Crystal, Space group, System, Theory, Remark, Result
niobium monoselenide, No. 187, -, SevenNet-l3i5 (machine-learned potential), -, shear modulus (VRH average) 31.26 GPa; Young's modulus (Voigt–Reuss–Hill average) 87.12 GPa; elastic stiffness constant C11 160.7 GPa; elastic stiffness constant C12 107.5 GPa; elastic stiffness constant C13 121.9 GPa; elastic stiffness constant C33 236.9 GPa
Mn2Ag2AsS6, C2/m, "(110) surface, 10.1 Å film", PBEsol+DMFT, not the ground state, max. long-lived d moment (PM state) 3.760 μ_B; max. d-shell μ_inst 3.901 μ_B
Cs2LiCrBr6, P-3m1, "(10-10) surface, 12.9 Å film", PBEsol, -, ionisation energy 5.12 eV
PtSi4P4, No. 1, "germanium replacing silicon (site 4 of 4), 1 out of 16", PBEsol, doubtful: the cell isn't fully relaxed, calculated energy gap between occupied and unoccupied states 0.000 eV
TaW3S7Se, No. 6, -, r2SCAN+D3(BJ)-ATM, -, average DOS within approximately ±0.4 eV of the Fermi level 0.243 states/eV per atom
Zn2SiF8, C2/m, -, PBEsol, -, electron band mass 0.51 m0
InGaSe2 (indium gallium selenide), No. 51, "free-standing 2D crystal, 2 ML", r2SCAN+D3(BJ), -, orientationally averaged effective hole mass (harmonic average) 2.679 m0
SrTiP2O8, No. 15, "germanium replacing phosphorus, 1 out of 8", HSE06, -, energy of substitution 5.50 eV
HfTi2ZrO (hafnium titanium zirconium oxide), No. 123, -, HSE12s, -, average DOS within approximately ±0.4 eV of the Fermi level 0.589 states/eV per atom
HfGe3Si2N8, C2/m, "P substituting for N (next to 1 Ge, 1 Hf and 2 Si), 1 in 16", HSE06, -, calculated width of the largest electronic gap close to EF 1.296 eV; calculated energy gap between occupied and unoccupied states 1.296 eV
NbAl, P4/nmm, -, r2SCAN+SOC, -, average DOS within approximately ±0.4 eV of the Fermi level 0.666 states/eV per atom
BaYMn4P4 (barium yttrium manganese phosphide), No. 123, "selenium replacing phosphorus (4-fold site), 1 out of 16", r²SCAN, -, average DOS within approximately ±0.4 eV of the Fermi level 0.478 states/eV per atom; spin polarization around the Fermi energy 10.74 %; cell spin magnetic moment 35.38 μ_B; maximum local spin moment 2.648 μ_B
Fe3Ni2Pd3, Cmmm, -, LAK, -, net spin moment 1.50 μ_B/atom
Mg2NiIn8 intermetallic, No. 123, "neutral interstitial boron, periodic cell with 33 atoms", r²SCAN, -, average DOS within approximately ±0.4 eV of the Fermi level 0.394 states/eV per atom
In2Ga2P3As, P1, "neutral Ga vacancy (site 4 of 4), 32-atom cell", r²SCAN, doubtful, cell spin magnetic moment 1.035 μ_B
Rb2CdSnCl6 (rubidium cadmium tin chloride), No. 148, "(10-10) surface plane, 4.4 Å thick", LDA, -, electron affinity 2.94 eV
Ag2ZnF5 (silver zinc fluoride), No. 63, "(001) surface plane, 10.6 Å thick", HSE06, -, WF 7.52 eV
TaNb3O10, Pm, -, BLYP, -, orientationally averaged effective hole mass (harmonic average) 5.046 m0; alloy formation enthalpy from the Pbam parent compounds Ta2O5 and Nb2O5 0.822 meV/atom
Hf6VAs2 (hafnium vanadium arsenide), No. 189, "(10-10) surface plane, 19.1 Å thick", HSE06, -, calculated band gap Eg 0.00 eV
Ti2AlO5, Cmcm, -, r²SCAN, -, calculated band gap Eg 0.00 eV
Ta2PtAl3 intermetallic, No. 166, "neutral platinum vacancy, 24-atom cell, chemical potentials of the pure elements", GAM, doubtful: it includes the strain energy of another functional's geometry, E_form 3.90 eV
WMoTe4, Pmn21, "sheet, 2 layers", r2SCAN+D3(BJ), -, WF 4.66 eV
Ba2Ca7Se3Te6, Cm, -, PBEsol, -, calculated band gap Eg 1.33 eV
Sr3Ru4Sn4 intermetallic, No. 121, "neutral tin vacancy, 33-atom cell, chemical potentials of the pure elements", r²SCAN, -, E_form 3.02 eV